First-principles data

compound  system  theory  remark  segregation energy relative to the most stable site in bulk Cu (negative = favourable) [eV]
grain boundary diffusion of Cd along the Σ5 (310)[001] symmetric tilt grain boundary in fcc Cu  -  PBEsol  the same calculation in r2SCAN missed its lab check  -1.01
Al diffusion along the coincidence interface of Cu(111) with C-terminated 3C-SiC(-1-1-1)  commensurate 13:9 interface supercell, rotated 13.9°, SiC strained -1.4%/-1.4%  r²SCAN  this method missed its lab check; an idealized interface  -0.27